r2SCAN+rVV10 predicts that amorphous Al67La33 oxynitride with 43% N (remark: a learned potential made the glass) has a dens. of 4.474 g cm⁻³, a Young's modulus E of 119 GPa, a mean coordination of the cations of 4.80, an average bond length of 2.139 Å and a formation energy E_f of -2.49 eV atom⁻¹.

r2SCAN with HSE06's shift gives non-crystalline (HfO₂)₀.₅₅₆(Al₂O₃)₀.₁₈₃(SiO₂)₀.₂₆ (remark: a learned potential made the glass) a calculated optical band gap (Tauc) of 5.82 eV and a refractive index n at λ = 633 nm of 1.857.

r²SCAN gives a-Ni₆₀Co₂₁B₁₉ (at.%) (remark: a learned potential made the glass) a dens. of 8.423 g cm⁻³, an average coordination number Z of 11.9, an average bond length of 2.388 Å and a formation energy E_f of -0.00441 eV atom⁻¹.

r²SCAN predicts that a-Fe₆₅Zr₁₈Ni₁₂Al₅ (at.%) (remark: a learned potential made the glass) has a dens. of 7.333 g cm⁻³, an average coordination number Z of 12.5, an average bond length of 2.701 Å and a formation energy E_f of -0.0161 eV atom⁻¹.

r2SCAN+rVV10 predicts that non-crystalline (La₂O₃)₀.₇₂₄(ZrO₂)₀.₂₇₆ (remark: a learned potential made the glass) has a dens. of 6.162 g cm⁻³, a Young's modulus E of 89.2 GPa, a mean coordination of the cations of 6.46, an average bond length of 2.416 Å and a formation energy E_f of -3.68 eV atom⁻¹.

r2SCAN with HSE06's shift predicts that amorphous In51Sn29Zn12Ge8 oxide (remark: a learned potential made the glass) has a refractive index n at λ = 633 nm of 2.075.

r²SCAN predicts that non-crystalline ZnO–SnO₂–In₂O₃ (44.2 mol% ZnO, 39.5 mol% SnO₂, 16.3 mol% In₂O₃) (remark: a learned potential made the glass) has a low-frequency dielectric constant of 14.8.

r²SCAN gives non-crystalline (ZrO₂)₀.₉₆₄(La₂O₃)₀.₀₃₆ (remark: a learned potential made the glass) a low-frequency dielectric constant of 22.9.

r2SCAN+rVV10 gives non-crystalline Si₅₄N₃₁C₁₅ (density 2.881 g/cm³) (remark: a learned potential made the glass) a Young's modulus E of 241 GPa, an average bond length of 1.911 Å, a formation energy E_f of -0.438 eV atom⁻¹ and a hydrostatic pressure P of -2.5 GPa.

r²SCAN predicts that non-crystalline (Al₂O₃)₀.₈₄(Sc₂O₃)₀.₁₁(Ta₂O₅)₀.₀₅ (remark: a learned potential made the glass) has a low-frequency dielectric constant of 11.8.

r2SCAN with HSE06's shift gives non-crystalline Sn₁₅Ge₅₀S₃₅ (at.%) (remark: a learned potential made the glass; this method failed a lab check: Tauc gap, between like materials) a calculated optical band gap (Tauc) of 0.641 eV.

r2SCAN with HSE06's shift gives non-crystalline In₂O₃–ZnO (77 mol% In₂O₃, 23 mol% ZnO) (remark: a learned potential made the glass) a refractive index n at λ = 633 nm of 2.172.

r2SCAN+rVV10 predicts that non-crystalline In₉Ge₃₈Se₅₃ (at.%) (remark: a learned potential made the glass) has a dens. of 4.981 g cm⁻³, a Young's modulus E of 30.5 GPa, an average coordination number Z of 3.15, an average bond length of 2.566 Å and a formation energy E_f of -0.223 eV atom⁻¹.

r2SCAN with HSE06's shift gives amorphous Ga78Sn22 oxide (remark: a learned potential made the glass) a refractive index n at λ = 633 nm of 1.939.

a learned potential predicts that non-crystalline (Al₂O₃)₀.₃₃₃(SrO)₀.₄₉₃(SiO₂)₀.₁₇₃ has a dens. of 3.446 g cm⁻³, an atomic number density of 68.96 atoms/nm³ and an average cation CN of 5.079.

a learned potential gives non-crystalline Ge₇As₂₀Se₅₈.₄S₁₄.₆ (at.%) a dens. of 3.851 g cm⁻³, an atomic number density of 32.73 atoms/nm³ and a MCN of 2.341.